First-principles data

Task: estimate the transition-state theory on optB88-vdW//r2SCAN+rVV10 result for the reaction Si2H6 → SiH2(SiH3)* + H* (opening one of the surface's Si-O bonds) on amorphous SiO2 dried to 1.4 free OH per nm², with strained Si atoms exposed (A = 1.45 nm², P = 10 Pa) (remark: r2SCAN+rVV10 missed its lab check on sticking probabilities; a lower, reacted state exists; one patch of a glass that a learned potential made; the slab has a lower form).
Answer: activation energy for reaction out of the adsorbed state from the Arrhenius equation at 250 °C 0.47 eV, log10[k(250 °C)/s⁻¹] for the adsorbed precursor state reacting 6.2, log10(k_−1/s⁻¹) for the reverse step at 250 °C -2.3 and log10 of forward reaction events per site per second at 250 °C, disregarding the reverse reaction 0.5